DFT results

Q: What does mBJ give for RbCrS2O8 (P-3)?
A: The maximum site-projected spin moment is 2.734 μ_B.